{"compound": "a-InGaO (In:Ga = 1:5)", "system": "Ga atom (neighbours O at 1.80, 1.84 and 1.91 Å; nearest metal Ga at 2.77 Å; 1.78 Å from the defect) with the most spin in its sphere at an O vacancy (charge +1; the missing O was bonded to 3 Ga; nearest metals Ga at 1.7 Å, Ga at 1.8 Å, Ga at 2.3 Å, Ga at 2.7 Å and Ga at 3.4 Å)", "method": "DFT-r2SCAN", "remark": "a learned potential made the glass; the structure isn't a minimum in HSE06; this form is never the stable one in HSE06", "N_s↑ − N_s↓ in the atom's PAW sphere [electrons]": 0.072, "p-projected spin density integrated over the atomic PAW sphere [electrons]": 0.082, "d spin density integrated over the atom's PAW sphere [electrons]": 0.007}